[LAK on r²SCAN geometries] amorphous In-Ga-Zn oxide (In:Ga:Zn = 2:2:1), O atom (bonded to 1 In, 1 Ga and 1 Zn; 3.36 Å from the defect) at interstitial H (charge +1; as a hydroxyl; nearest metals Ga at 2.3 Å, Ga at 2.5 Å, Ga at 2.6 Å, In at 2.7 Å and In at 3.5 Å) (remark: such values missed their lab check; a learned potential made the glass; includes a lasting rearrangement of the glass): quadrupole coupling C_Q of ¹⁷O = 5.44 MHz
[r²SCAN ΔSCF] amorphous In-Ga oxide (In:Ga = 1:1), Ga atom (neighbours O at 1.81, 1.87, 1.99 and 2.08 Å; H at 1.59 Å; nearest metal Ga at 3.04 Å; 1.58 Å from the defect) at an O vacancy holding one H (charge -1; as H on metal; the missing O was bonded to 3 In and 1 Ga; nearest metals Ga at 1.7 Å, In at 1.8 Å, In at 2.5 Å, Ga at 3.6 Å and Ga at 3.7 Å) (remark: not checked against measurements; a learned potential made the glass; metals trap two of the electrons, and in HSE06 such forms are almost never as stable as charge +1; without the cell's charged background, about 0.2 eV higher per unit of positive charge): core-level Ga 2p binding-energy shift (relative to its element's mean in the defect-free film) = -0.16 eV
[LAK on r²SCAN geometries] amorphous oxide of In and Zn in the atomic ratio 2:1, In atom (with a share of the trapped electrons; neighbours O at 2.09, 2.11 and 2.18 Å; nearest metal In at 3.06 Å; 2.81 Å from the defect) at interstitial H (charge -1; as a hydroxyl; nearest metals Zn at 2.5 Å, Zn at 2.6 Å, In at 2.6 Å, In at 2.6 Å and In at 2.8 Å) (remark: such values missed their lab check, which had only other elements; a learned potential made the glass; it may ionize in a larger cell; metals trap two of the electrons, and in HSE06 such forms are almost never as stable as charge +1; includes a lasting rearrangement of the glass): quadrupole coupling C_Q of ¹¹⁵In = 176 MHz, field-gradient asymmetry η = 0.67
[r²SCAN+rVV10] a single Mo adatom on W(110) with Ag in a quarter of its top layer (remark: this method missed its lab check on metal adatoms; the added element's arrangement is assumed): adsorption energy from the free atom (negative if bound) = -5.247 eV
[HSE06-D3(BJ)//r²SCAN+rVV10] otherwise H-covered Si(001)-(2×1) with SB steps (rebonded), reaction Si2H6(g) → Si2H5* + H* (dissociative adsorption; Si2H5 goes to the Ge atom and H to the Si atom) at two neighbouring rebonded atoms at a step's foot (bare Si and bare Ge), cell cross-section 4.73 nm² parallel to the surface (remark: not checked against measurements): adsorption energy before reaction (negative if bound) = -0.73 eV, reaction energy (from the separated reactants to the product) = -2.64 eV
[LAK + Boltzmann transport with a constant mean free path] Pb3Li8 in R-3m, #166, crystal structure from r2SCAN (remark: not checked against measurements): transverse orbital magnetoresistance Δρ/ρ (averaged over three axes, with field times mean free path at 100 T nm) = 2.1 %, transverse orbital magnetoresistance Δρ/ρ (averaged over three axes, with field times mean free path at 1000 T nm) = 54 %, longitudinal orbital magnetoresistance Δρ/ρ (averaged over three axes, with field times mean free path at 100 T nm) = 0.70 %, longitudinal orbital magnetoresistance Δρ/ρ (averaged over three axes, with field times mean free path at 1000 T nm) = 25 %
[r²SCAN+rVV10] bare copper(111), reaction HfI4 → HfI3* + I* at a full inhibitor layer of acetylacetone (enol) (bound by Hacac → C5H7O2* + ½ H2; 2.7 per nm²), cell footprint 1.48 nm² (remark: not checked against measurements; from a constrained structure, not a true saddle; the inhibitors move aside, over an unknown barrier; the top may be a constrained point on the way into the layer): transition-state energy (relative to the separated reactants) = -0.34 eV, shift of the transition-state energy by the inhibitor (inhibited less uninhibited surface, each at its best site) = 2.29 eV
[PBEsol (partly with r²SCAN force constants) + T-matrix and Boltzmann transport] wurtzite GaN in P63mc, In on Ga's site, neutral, 1e20 defects/cm³, averaged over directions (remark: the same calculation in r2SCAN missed its lab check): lattice thermal conductivity at 200 K = 212 W/(m K), lattice thermal conductivity at 400 K = 109 W/(m K), lattice thermal conductivity at 600 K = 74.2 W/(m K)
[r²SCAN+rVV10] methylated amorphous SiO2 (a model of SiOCH), with 2.8 Si-CH3 and 1.4 OH per nm², inhibitor layer of trimethoxy(propyl)silane (bound by Si(nPr)(OMe)3 + H* → SiC5H13O2* + CH4O), 1.45 nm² cell (remark: this method missed its lab check on layers' densities and losses; another form might fill its gaps; one patch of a glass that a learned potential made; the slab may have a lower form; this layer may not form): reaction energy per added molecule (from 0 to 0.7 per nm²) = -0.73 eV, reaction energy per added molecule (from 0.7 to 1.4 per nm²) = 0.58 eV
[DFT-r2SCAN] wurtzite AlN with Hf on 6.25% of the cation sites and compensating vacancies on 2.08% of the cation sites, (0001) film at -3% biaxial strain, one quasi-random Al44Hf3N48 cell, single domain (remark: not checked against measurements): piezoelectric constant e33 = 1.05 C/m², piezoelectric constant e31 = -0.71 C/m², piezoelectric constant e15 = -0.54 C/m², piezoelectric constant e31,f of a clamped film = -1.00 C/m²
[PBE0-D3(BJ)//ωB97X-D3(BJ)] IrCl3 + H2 → IrH2Cl3 (gas phase, oxidative addition) (remark: the same calculation in ωB97M-V missed its lab check on activation energies; DFT didn't confirm the whole path; strong spin-orbit coupling is left out): transition-state enthalpy at 298 K (relative to the separated reactants, singlet path, step 2 of 2) = -33.8 kJ/mol
[r²SCAN+rVV10//PBE0-D3(BJ)] gas-phase reaction HfCpCl3 → HfCpCl2 + Cl (remark: not checked against measurements): reaction enthalpy at 298 K = 488.2 kJ/mol